Computed values

formula; space group; case; method; lattice constant a [Å]; lattice constant b [Å]; lattice constant c [Å]; density [g/cm³]; mean distance to the nearest neighbour [Å]; shortest distance from N to its first shell of neighbours [Å]
InGa3AlN5; Cm; uniaxial strain ∥ [100]: +3%; PBE; 11.16; 3.252; 8.036; 5.587; 1.973; 1.914